Simulation summary

- amorphous SiO$_2$ film surface with an areal OH density of 4.1/nm², AlCl3 adsorbed, lateral cell area: 1.45 nm²: transition-state theory on HSE06-D3(BJ)//r²SCAN+rVV10 (remark: not checked against measurements; one patch of a glass that a learned potential made; the reference surface relaxed to a lower form; the slab has a lower form) Arrhenius activation energy of molecular desorption (250 °C) 1.83 eV, log10 of the rate constant of molecular desorption in s⁻¹ (150 °C) -4.7, log10 of the rate constant of molecular desorption in s⁻¹ (250 °C) -0.5, log10 of the rate constant of molecular desorption in s⁻¹ (350 °C) 2.3, log10 of the rate constant of molecular desorption in s⁻¹ (450 °C) 4.4